[G0W0@ωB97X-D3(BJ)//ωB97X-D3(BJ)] gaseous TiCl4(py), name: tetrachloro(pyridine)titanium (remark: not checked against measurements): vertical ionization energy from occupied level 1 (counted from the HOMO, degenerate levels as one) = 10.4 eV, vertical ionization energy from occupied level 2 (counted from the HOMO, degenerate levels as one) = 10.7 eV, vertical ionization energy from occupied level 3 (counted from the HOMO, degenerate levels as one) = 10.7 eV, vertical ionization energy from occupied level 4 (counted from the HOMO, degenerate levels as one) = 11.0 eV, vertical ionization energy from occupied level 5 (counted from the HOMO, degenerate levels as one) = 11.3 eV, vertical ionization energy from occupied level 6 (counted from the HOMO, degenerate levels as one) = 11.3 eV
[harmonic transition-state theory on RPBE//rev-vdW-DF2] adsorbed RuCl2(CO)3 splitting into adsorbed RuCl2(CO)2 and adsorbed CO on the Al-terminated (100) facet of RuAl, precovered with 5.6 CH3 nm⁻², slab area 1.07 × 10⁻¹⁴ cm² per cell (remark: the layer rearranges into a higher form than its reference, and a lower one may exist; may be too fast, as any rise to the separated fragments isn't counted): log10 of the forward rate coefficient in s⁻¹ at 200 °C = 1.9, log10 of the forward rate coefficient in s⁻¹ at 300 °C = 4.0, log10 of the forward rate coefficient in s⁻¹ at 400 °C = 5.5
[HISS] AlN (aluminum nitride), pair made of a Ga-on-Al substitution and a vacant N site (Ga_{Al}–Va_{N}), M_tot = 0 μ_B at q = +3, M_tot = 1 μ_B at q = +2 (remark: this method missed its lab check): (+3/+2) triple donor level above the valence band = 1.33 eV, (+3/+2) triple donor level below the conduction band = 5.29 eV
[ωB97M-V/C-PCM//B3LYP-D4] reaction of the OH⁻ anion with Si(OH)3–N(CH3)SiH3 (model compound for SiCN) that cleaves the Si–N linkage in water, 3 extra explicit H2O, [etchant] = 1 M, associative pathway (remark: this method missed its lab check): G_rel of the reactant complex (RC) at 25 °C, with the infinitely separated reactants set to zero = -18.9 kJ/mol, Gibbs free energy of the first transition state (Si-O bond formation) relative to the separated reactants at 25 °C = 41.8 kJ/mol, Gibbs free energy of the first intermediate (adduct) relative to the separated reactants at 25 °C = 14.6 kJ/mol, free energy of the hydrogen-transfer transition state TS2 with respect to the isolated reactants at 25 °C = 40.5 kJ/mol, Gibbs free energy change from the separated reactants to the second intermediate, an adduct, at 25 °C = 22.1 kJ/mol, ΔG(TS3, Si–N cleavage) vs. separated reactants at 25 °C = 27.1 kJ/mol